Computed values

K₂MoCl₆ (space group #225), (111) surface, 22.5 Å film
functional: GGA-PBEsol
magnetic moment: 0.2 μB per atom